Computed values

PET-MAD-S 1.6 (machine-learned potential) gives ZrMoSn2S8 (space group C2/m) a mean atomic volume of 23.3 Å^3/atom.